compound; system; theory; remark; Fermi level above the amorphous Si3N4 VBM at which charge states 0 and -1 have equal formation energy [eV]
O vacancy near the interface of SiO2 on Si3N4 (model 2); within a-SiO2, 2.2 Å beyond interface 1, first shell of 2 Si; TASK; "one site in one model; the same calculation in HSE06 missed its lab check"; 4.01